Simulation summary

r²SCAN shifted to the HSE06 gap + SOC predicts that CsKCaI$_{4}$ [I4mm] has a refractive index extrapolated to infinite wavelength of 1.77, a high-frequency dielectric constant of 3.13, a n at 589 nm of 1.81, a long-wavelength refractive-index anisotropy of 0.009, a Δn(589 nm) of 0.009 and a V$_{d}$ of 24.
r2SCAN predicts that Ni₅CuB₂ [Immm, #71] has an optical dielectric constant (real part, 633 nm) of -3.9 and an imaginary part of the dielectric function at 633 nm of 18.
r2SCAN predicts that HfTi$_{2}$InC [P4/mmm] has an optical dielectric constant (real part, 633 nm) of 17 and an imaginary part of the dielectric function at 633 nm of 15.
r²SCAN+rVV10 shifted to the HSE06 gap predicts that Cs₂AcBiS₄ [P2/m, #10] has a theoretical absorption edge offset above E$_{g}$ of 0.48 eV, a lowest photon energy with direct absorption coefficient α$_{dir}$ ≥ 10 μm⁻¹ of 3.41 eV, an α$_{dir}$(589 nm) of 0.00 per μm and a photovoltaic efficiency limit of a 0.5 μm film from direct optical transitions of 4.1 %.